Si<sub>0.5</sub>Ge<sub>0.5</sub>(100)(2×1) surface with one hydrogen atom bonded to each end of every dimer, C atom (in C4H9O; bonded to 3 H and C) of reacted butanal (turned into C4H9O (with H from the slab, on Si)), coverage 0.82 per nm² by r²SCAN+rVV10 (remark: one random arrangement of the alloy; other products may be lower) -> carbon–hydrogen bond length 1.09 Å, carbon–carbon bond length 1.52 Å, height above the topmost non-hydrogen atom of the adsorbate-free surface 3.5 Å
bare TiN(100), C atom (in CH3O2S; bonded to 3 H and S) of reacted MeSO3H (split into CH3O2S (on Ti) and OH (on Ti)), coverage 0.86 per nm² by r²SCAN+rVV10 (remark: other products may be lower) -> carbon–hydrogen bond length 1.09 Å, carbon–sulfur bond length 1.81 Å, height above the topmost non-hydrogen atom of the adsorbate-free surface 3.3 Å
gaseous bis(N,N'-diisopropylacetamidinato)magnesium (Mg(iPr-amd)2), C atom (bonded to 3 H and C; C-C 1.51 Å; one of 2 alike), isolated molecule by r²SCAN+rVV10 -> carbon–hydrogen bond length 1.09 Å
pristine ruthenium (0001) substrate, C atom (bonded to H, 2 C and Ru, and to Ru of the surface; one of 2 alike) of intact adsorbed Ru(EtCp)2, coverage 0.99 per nm² by r²SCAN+rVV10 (remark: at best metastable, as a reacted form is lower) -> carbon–hydrogen bond length 1.08 Å, length of the shortest carbon–carbon bond 1.45 Å, longest C–C bond length 1.48 Å, carbon–ruthenium bond length 2.19 Å, bond length between adsorbate C and surface Ru 2.36 Å, height above the topmost non-hydrogen atom of the adsorbate-free surface 2.4 Å
amorphous SiO2 with 4.1 OH per nm², C atom (in C7H11NZr; bonded to H, 2 C and Zr; one of 5 alike) of the adsorbed product of the step O-H* + O-Zr(C5H5)(NMe2)2* → (O)2Zr(C5H5)(NMe2)* + HNMe2 (earlier: ZrCp(NMe2)3 binds at O-H and loses NMe2 as HNMe2), coverage 0.69 per nm² by r²SCAN+rVV10 (remark: one small patch, and a learned potential made the glass; the surface is metastable, as it has a lower form; the product may have lower forms) -> carbon–hydrogen bond length 1.08 Å, length of the shortest carbon–carbon bond 1.41 Å, longest C–C bond length 1.42 Å, carbon–zirconium bond length 2.54 Å, height above the topmost non-hydrogen atom of the adsorbate-free surface 3.0 Å
pristine cobalt (0001) substrate, C atom (bonded to H and 2 C, and to Co of the surface; one of 2 alike) of intact adsorbed pyrrole, coverage 1.19 per nm² by r²SCAN+rVV10 -> carbon–hydrogen bond length 1.08 Å, length of the shortest carbon–carbon bond 1.43 Å, longest C–C bond length 1.46 Å, bond length between adsorbate C and surface Co 2.08 Å, height above the topmost non-hydrogen atom of the adsorbate-free surface 2.1 Å
bare W(110), C atom (bonded to H and 2 C, and to W of the surface; one of 2 alike) of intact adsorbed PhSH, coverage 0.88 per nm² by r²SCAN+rVV10 (remark: at best metastable, as a reacted form is lower) -> carbon–hydrogen bond length 1.08 Å, length of the shortest carbon–carbon bond 1.44 Å, longest C–C bond length 1.47 Å, bond length between adsorbate C and surface W 2.27 Å, height above the topmost non-hydrogen atom of the adsorbate-free surface 2.2 Å
bare amorphous InGaZnO4, C atom (in CH3; bonded to 3 H, and to O of the surface) of reacted AlMe2Cl (split into CH3AlCl (on O) and CH3 (on O)), coverage 0.86 per nm² by r²SCAN+rVV10 (remark: one small patch, and a learned potential made the glass; other products may be lower) -> carbon–hydrogen bond length 1.09 Å, bond length between adsorbate C and surface O 1.43 Å, height above the topmost non-hydrogen atom of the adsorbate-free surface 1.4 Å
gaseous benzotriazole, C atom (bonded to H and 2 C; C-C 1.38 to 1.41 Å; the lower in binding energy of 2 such), isolated molecule by r²SCAN+rVV10 -> carbon–hydrogen bond length 1.08 Å
hydroxylated α-Al2O3(0001), with 15.3 bridging OH per nm², C atom (in a molecule with no bond to the surface; bonded to 3 H and C; one of 2 alike) of intact adsorbed iPrOH, coverage 0.73 per nm² by r²SCAN+rVV10 -> carbon–hydrogen bond length 1.09 Å, carbon–carbon bond length 1.52 Å, height above the topmost non-hydrogen atom of the adsorbate-free surface 3.3 Å
clean NiSi(010) slab (Miller indices referred to the Pnma cell with b shortest), C atom (in C8H13Pt; bonded to 3 H and Pt; C-Pt 2.07 Å) of reacted Pt(MeCp)Me3 (split into C8H13Pt (on Si) and CH3 (on Si)), coverage 0.89 per nm² by r²SCAN+rVV10 (remark: the thin slab distorts; the surface is metastable, as it has a lower form; other products may be lower) -> carbon–hydrogen bond length 1.09 Å, height above the topmost non-hydrogen atom of the adsorbate-free surface 2.9 Å
Ir(111) slab with a p(2×2) array of O adatoms in threefold fcc positions (¼ monolayer), C atom (bonded to 3 H and C) of intact adsorbed acetic acid, coverage 0.98 per nm² by r²SCAN+rVV10 (remark: at best metastable, as a reacted form is lower) -> carbon–hydrogen bond length 1.09 Å, carbon–carbon bond length 1.49 Å, height above the topmost non-hydrogen atom of the adsorbate-free surface 3.2 Å